First-principles data

CsK<sub>2</sub>CoO<sub>2</sub> [No. 139] / HSE06 / calculated band gap E<sub>g</sub> 2.6 eV
C<sub>13</sub>H<sub>7</sub>NF<sub>4</sub> [No. 2] / HSE06+D3 / magnetization M 0.0 Bohr magnetons per atom
HgAl<sub>2</sub>Sb<sub>2</sub>O<sub>7</sub> [No. 155] / r2SCAN / E<sub>f</sub> -1.9 eV per atom
LaCoSb<sub>3</sub> [No. 57] / r2SCAN (remark: the magnetic order is undecided) / magnetization M 0.1 Bohr magnetons per atom